Task: estimate the r2SCAN result for the recoil ejection of O from the surface of Si<sub>0.5</sub>Ge<sub>0.5</sub> (100) (2×1) dimer-reconstructed surface, one H per dimer atom, with 6.5 extra O/nm² (outward normal impulse on the oxygen atom, bound to the surface via 2 silicon neighbors and recessed 1.21 Å from the highest atom, 1.22 nm² simulation cell at 0 K) (remark: Bader's method divides the host's own bonds unreliably).
Answer: pre-recoil average Bader net charge of the silicon atoms bonded to it 2.83 e